NiAg (space group R-3m, rhombohedral) | PET-OMat-S (machine-learned potential) | VRH shear modulus G: 50.32 GPa | VRH Young's modulus: 134.1 GPa | C11: 220.7 GPa | C12: 99.54 GPa | C13: 83.98 GPa | C33: 226.7 GPa
NbP (space group P6₃/mmc, hexagonal) | PET-MAD-S 1.6 (machine-learned potential) | VRH shear modulus G: 112.4 GPa | VRH Young's modulus: 276.6 GPa | relative energy E_rel (reference: I41md structure): 61.70 meV per atom | Poisson's ratio νH in the Hill approximation: 0.230 | longitudinal sound velocity vl (polycrystalline): 7.049 km/s | polycrystalline shear wave velocity: 4.174 km/s
Co₆SnGeSi (space group P-6, hexagonal) | MACE-MPA-0 (machine-learned potential) | VRH shear modulus G: 44.67 GPa | VRH Young's modulus: 122.2 GPa | C11: 203.8 GPa | C12: 128.5 GPa | C13: 136.7 GPa | C33: 182.4 GPa
Al3PAs2 (space group Imm2) | SevenNet-l3i5 (machine-learned potential) | VRH shear modulus G: 33.85 GPa | VRH Young's modulus: 88.19 GPa | Poisson's ratio νH in the Hill approximation: 0.303 | calculated Vickers hardness (empirical relation): 5.111 GPa | longitudinal sound velocity vl (polycrystalline): 6.091 km/s | polycrystalline shear wave velocity: 3.239 km/s
TiHfS₄ (space group P3m1, trigonal) | PET-OMAD-S+D3(BJ) (machine-learned potential) | VRH shear modulus G: 28.04 GPa | VRH Young's modulus: 70.27 GPa | C11: 135.3 GPa | C12: 29.29 GPa | C13: 16.37 GPa | C33: 63.93 GPa
Ti₂Ta₂Ru₅Al (space group Amm2, orthorhombic) | MACE-MPA-0 (machine-learned potential) | VRH shear modulus G: 94.23 GPa | VRH Young's modulus: 250.6 GPa | Poisson's ratio νH in the Hill approximation: 0.330 | longitudinal sound velocity vl (polycrystalline): 5.793 km/s | polycrystalline shear wave velocity: 2.920 km/s | elastic Debye temperature θD: 396.4 K
InGaAlAs₃ (space group P3m1, trigonal) | PET-OMat-S (machine-learned potential) | VRH shear modulus G: 32.11 GPa | VRH Young's modulus: 81.06 GPa | C11: 104.2 GPa | C12: 35.10 GPa | C13: 29.51 GPa | C33: 114.7 GPa
LaCoMnSi₂ (space group I-4m2, tetragonal) | SevenNet-0 (machine-learned potential) | VRH shear modulus G: 39.46 GPa | VRH Young's modulus: 104.9 GPa | C11: 175.7 GPa | C12: 85.69 GPa | C13: 85.28 GPa | C33: 101.6 GPa
La₃GeI₅ (space group P-1, triclinic) | PET-OMAD-S (machine-learned potential) | VRH shear modulus G: 5.20 GPa | VRH Young's modulus: 13.94 GPa | Poisson's ratio νH in the Hill approximation: 0.339 | longitudinal sound velocity vl (polycrystalline): 1.998 km/s | polycrystalline shear wave velocity: 0.987 km/s | elastic Debye temperature θD: 97.44 K
CoNi₂Cu (space group Cmmm, orthorhombic) | MACE-MPA-0 (machine-learned potential) | VRH shear modulus G: 93.21 GPa | VRH Young's modulus: 240.8 GPa | Poisson's ratio νH in the Hill approximation: 0.291 | longitudinal sound velocity vl (polycrystalline): 5.956 km/s | polycrystalline shear wave velocity: 3.231 km/s | elastic Debye temperature θD: 480.4 K
PbAl₂ZrO₆ (space group P4/mmm, tetragonal) | SCAN | VRH shear modulus G: 142.1 GPa | VRH Young's modulus: 351.3 GPa | C11: 394.8 GPa | C12: 157.1 GPa | C13: 129.8 GPa
Sc3GaN4 (space group R-3m), on the lattice of Sc3InN4 | PET-OMat-S (machine-learned potential) | VRH shear modulus G: 47.87 GPa | VRH Young's modulus: 129.4 GPa | C11: 306.6 GPa | C12: 90.86 GPa | C13: 42.94 GPa | C33: 339.3 GPa
AlGaN₂ (space group P4/mmm, tetragonal) | PBEsol | VRH shear modulus G: 184.0 GPa | VRH Young's modulus: 442.9 GPa | C11: 545.5 GPa | C12: 28.24 GPa | C13: 173.5 GPa
Mn₂CoAuSb₂ (space group R3m, rhombohedral) | PET-OMat-S (machine-learned potential) | VRH shear modulus G: 36.26 GPa | VRH Young's modulus: 96.56 GPa | C11: 141.1 GPa | C12: 72.98 GPa | C13: 70.17 GPa | C33: 150.9 GPa
SnPbGe₂ (space group P-4m2, tetragonal) | RPBE | VRH shear modulus G: 21.60 GPa | VRH Young's modulus: 54.02 GPa | C11: 67.42 GPa | C12: 15.16 GPa | C13: 25.84 GPa | C33: 56.57 GPa
KBiSn₂O₆ (space group C2/m, monoclinic) | MACE-MPA-0 (machine-learned potential) | VRH shear modulus G: 27.52 GPa | VRH Young's modulus: 73.70 GPa | Poisson's ratio νH in the Hill approximation: 0.339 | longitudinal sound velocity vl (polycrystalline): 4.670 km/s | polycrystalline shear wave velocity: 2.304 km/s | elastic Debye temperature θD: 290.5 K